Simulation summary

Q: What does r2SCAN+rVV10 give for BCl3 adsorbed on Ge(111)-(1×1)-H with monolayer H termination of the top Ge atoms (not dissociated, surface concentration 0.80E14 cm-2)?
A: The shortest nonbonded distance from adsorbate Cl to surface H is 3.12 Å and the largest change in B-Cl bond length on adsorption is 0.001 Å.